DFT results

compound & space group & theory & remark & result \\
\hline
Tm5URu6 & Immm & DFT (r2SCAN) & 4f moments left out & net spin moment 0.00 μB/atom \\
tetragonal Cu2SrKTe4 & I4mm, no. 107 & r2SCAN+rVV10 & - & absolute reflectance anisotropy between polarizations at 633 nm 35 points; CIELAB a* − b* 22.1 \\